1. Ti(TeO3)2 in P21/c: r²SCAN shifted to the HSE06 gap refractive index n (λ → ∞) 2.08, clamped-ion dielectric permittivity ε(∞) 4.33, 589 nm refractive index 2.15, static electronic birefringence 0.120, double refraction for 589 nm light 0.134, reciprocal dispersive power 20
2. ScVIr2Sb2 in Pmn2_1: r²SCAN E_hull 0.0 meV/atom, atomisation energy per atom 5.47 eV atom⁻¹, D_calc 10.24 g/cm^3, formation energy with SOC -0.785 eV atom⁻¹